Simulation summary

formula	system	method	remark	E_B(Si 2p3/2) (adsorbate-free surface E_vac = 0, calibrated to one experimental line) [eV]	Si 2p3/2 chemical shift referenced to the substrate's own Si 2p3/2 line [eV]
Si(111), with one CH3 on each top Si atom	surface Si atom (bonded to 3 Si, and to F of the adsorbate; 2.0 Å below the adsorbate-free surface's top heavy atom) beside reacted F2 (split into CH3F (with CH3 from the slab, with no bond to the surface) and F (on Si)), coverage 0.87 per nm²	HSE06 ΔSCF on r2SCAN+rVV10 geometries	other products may be lower	104.31	1.16